DFT results

HSE12s gives PtSnHfSe6 [R3] (at 3 GPa) a computed band gap of 0.9 eV.
HISS predicts that ordered CdS0.25Se0.75 [R3m] (+2% (0001) biaxial strain, out-of-plane dimension fixed) has a computed band gap of 1.9 eV.